Simulation summary

r²SCAN+rVV10 gives a (001) slab of Br2 Cl1 F1 Hg2 [Cm] an E_vac − E_CBM with the slab's XC functional of 5.08 eV and an IP from the functional used for the slab of 7.33 eV.

RPBE predicts that a (011) slab of Al2 Ba1 [Imma] has a RPBE activation energy for NH3 dissociation from the gas phase of 0.60 eV, a DFT-RPBE NH3 dissociation barrier relative to the adsorbed molecule of 1.01 eV, a NH3 dissociation TS energy (RPBE) of 0.60 eV, a ΔE_ads of undissociated NH3 at the RPBE level of -0.41 eV and an E_ads(dissociated NH3, adjacent fragments, RPBE) of -0.28 eV.

r²SCAN predicts that beryllium-doped AlAs containing 40 mol% GaAs, with a dopant concentration of 10^19.3 cm⁻³, after growth in 10^−1 bar of hydrogen at 600 °C and anion share 0.5 followed by annealing at 450 °C has a log₁₀(p/cm⁻³) of 19.30 and a supersaturation in energy terms of -0.0523 eV.

DD-r²SCANH with spin-orbit coupling gives I2 O2 Pb3 [C2/m] a calculated band gap of 2.6 eV.